r²SCAN+D3(BJ) gives MgGeO3 (P4mm) (on the lattice of MgTiO3) an electron effective mass of 0.20 m_0.
PBEsol gives TaBiBa2O6 (Pmm2) an electron effective mass of 1.13 m_0.
r²SCAN+rVV10 predicts that a 2D slab of BiSbTe3 has an electron effective mass of 0.11 m_0.
HSE06+D3 predicts that α-nitrogen (N) (at 1.5 GPa) (remark: doubtful: the pseudopotential, basis or grid may have caused an error) has an electron effective mass of 1.31 m_0.
r2SCAN predicts that Cd5BeS3Se3 (P3m1) has an electron effective mass of 0.15 m_0.
HSE06 gives Zn2MgCl6 (C2/m) (-1.5% biaxial strain in the (001) plane) an electron effective mass of 0.41 m_0.
PBEsol gives Zn3Hg2MgTe6 (P3m1) (-1.2% biaxial strain in the (10-10) plane) an electron effective mass of 0.04 m_0.
vdW-DF-cx predicts that Rb4HgP2 (R-3m) has an electron effective mass of 0.29 m_0.
PBEsol gives Li2HCl (R-3m) an electron effective mass of 0.45 m_0.
HLE16 gives NbScO4 (Cmmm) (+1.6% uniaxial strain along [100], other dimensions held) an electron effective mass of 0.93 m_0.
LDA gives LuAgRb2F6 (Fm-3m) an electron effective mass of 0.50 m_0.
r²SCAN+D3(BJ) predicts that C2N2S2Se (Pnma) (at 0.5 GPa) has an electron effective mass of 0.75 m_0.
rVV10 predicts that C15H7Cl2N4O2 (P21/c) (at 1 GPa) (remark: doubtful: the gap is so narrow that the bands may be inverted) has an electron effective mass of 0.74 m_0.
PBEsol predicts that Rb2AsSiH (P21/m) has an electron effective mass of 0.22 m_0.
r2SCAN gives BiYBa4O8 (Cmmm) an electron effective mass of 0.57 m_0.
r2SCAN gives Ta2Lu3Y3O14 (C2) (+3.6% shear strain between [010] and [001]) an electron effective mass of 1.16 m_0.
LDA predicts that Ca2OF2 (P-3m1) has an electron effective mass of 0.98 m_0.
rev-vdW-DF2 predicts that AlInSc3N5 (R3m) (at 2 GPa) has an electron effective mass of 0.47 m_0.
r2SCAN predicts that ZrHfSi4C6 (Cm) (+1% biaxial strain in the (001) plane) has an electron effective mass of 0.34 m_0.
r2SCAN predicts that Sc2CaO4 (Pnma) (+4.5% uniaxial strain along [010], other dimensions held) has an electron effective mass of 1.06 m_0.
PBEsol gives Sr3CaCd4O8 (Pm) an electron effective mass of 0.25 m_0.
PBEsol+SOC gives TlSbF6 (R-3) an electron effective mass of 1.04 m_0.
LDA gives Pd2Mg2TeSeO12 (C2) an electron effective mass of 2.05 m_0.
r2SCAN gives Sc2Sr2O5 (P4/mmm) (on the lattice of Sr2Lu2O5) an electron effective mass of 0.79 m_0.